DFT results

* α-Bi$_2$SeO$_5$ in Aem2, +3% (010) biaxial strain: r2SCAN+D3(BJ) computed minimum direct band gap 3.659 eV